When MgCdZn2S4 in P3m1 is calculated with PET-MAD-S 1.6 (machine-learned potential), the lowest zone-center optical phonon frequency (negative if imaginary) is 40.06 cm^-1.

We ran PET-OMAD-S (machine-learned potential) on WMoGe2Si2 in Amm2 and found that its lowest zone-center optical phonon frequency (negative if imaginary) is 152.2 cm^-1.

When an ultrathin sheet of β-InSe in P63/mmc (2 layers) is calculated with r2SCAN+D3(BJ), the lowest zone-center optical phonon frequency (negative if imaginary) is 11.26 cm^-1.

When SnSiO4 in C2221 is calculated with MACE-MPA-0+D3(BJ) (machine-learned potential), the lowest zone-center optical phonon frequency (negative if imaginary) is 66.63 cm^-1.

When In3Ga2P2As3 in R3m is calculated with MACE-MPA-0+D3(BJ) (machine-learned potential), the lowest zone-center optical phonon frequency (negative if imaginary) is 32.66 cm^-1.

We ran PBEsol on ScCu3In2O6 in C2/m and found that its lowest zone-center optical phonon frequency (negative if imaginary) is 58.53 cm^-1.

We ran PET-OMAD-S (machine-learned potential) on Nb2SiC in P4/mmm and found that its lowest zone-center optical phonon frequency (negative if imaginary) is -131.5 cm^-1.

When NiZnSn2 in P-3m1 is calculated with PET-OMat-S (machine-learned potential), the lowest zone-center optical phonon frequency (negative if imaginary) is 98.73 cm^-1.

We ran PET-OMat-S (machine-learned potential) on CoNiCu in I4mm and found that its lowest zone-center optical phonon frequency (negative if imaginary) is 157.8 cm^-1.

When Li4BaP2 in I41/amd is calculated with PET-MAD-S 1.6 (machine-learned potential), the lowest zone-center optical phonon frequency (negative if imaginary) is 44.58 cm^-1.

When RuFe2Ni in P4/mmm is calculated with PBE, the lowest zone-center optical phonon frequency (negative if imaginary) is 142.2 cm^-1.

When HfTiN in Cmmm is calculated with PBEsol, the lowest zone-center optical phonon frequency (negative if imaginary) is 56.70 cm^-1.

When RuCoAl2 in P4/mmm is calculated with PBEsol, the lowest zone-center optical phonon frequency (negative if imaginary) is 183.1 cm^-1.

When Ni3Zn2Sn2 in C2/m is calculated with PBEsol, the lowest zone-center optical phonon frequency (negative if imaginary) is 79.61 cm^-1.

We ran MACE-MPA-0 (machine-learned potential) on HfTa2C3 in Immm and found that its lowest zone-center optical phonon frequency (negative if imaginary) is 109.9 cm^-1.

We ran SevenNet-0+D3(BJ) (machine-learned potential) on TlGaSSe in P3m1 and found that its lowest zone-center optical phonon frequency (negative if imaginary) is 15.65 cm^-1.